r2SCAN gives Pt₂NbTi (#123) a g(EF) of 0.63 per eV per atom.
r2SCAN predicts that CoNb (#166) has a V/N of 14.1 Å^3/atom.
r²SCAN+rVV10 predicts that 1T-PdS₂ has a Pd–S nearest-neighbor distance of 2.39 Å.
r2SCAN gives CuRh₂Zr (#225) an average partial charge on zirconium by Bader partitioning of 1.71 e, an average partial charge on rhodium by Bader partitioning of -0.85 e and an average partial charge on copper by Bader partitioning of -0.01 e.